compound, system, functional, remark, log10 of the molecular desorption rate constant in s⁻¹ at 150 °C, log10 of the molecular desorption rate constant in s⁻¹ at 250 °C
amorphous SiO2 surface with 4.1 F atoms per nm², "methoxo(methyl)bis(methylcyclopentadienyl)hafnium adsorbed, 1.45 nm² supercell", transition-state theory on ωB97M-V//r2SCAN+rVV10, not checked against measurements; one patch of a glass that a learned potential made; the adsorbed molecule has a nearly broken bond; the slab has a lower form, 10.6, 12.7